Calculated properties

We ran r2SCAN meta-GGA on the (30-31) surface of Ac-Ir-Zn compound AcIr3Zn2 (P6/mmm) and found that its E_vac − EF is 4.0 eV. We ran r2SCAN meta-GGA on the (0001) surface of indium telluride In3Te2 (R-3m) and found that its E_vac − EF is 4.8 eV. When the (103) surface of zirconium nickel silicide ZrNi2Si2 (I4/mmm) (spin-paired calculation) is calculated with r2SCAN meta-GGA, the E_vac − EF is 4.4 eV. When the (0001) surface of DyHfB4 (P6/mmm) is calculated with r2SCAN meta-GGA, the E_vac − EF is 3.1 eV.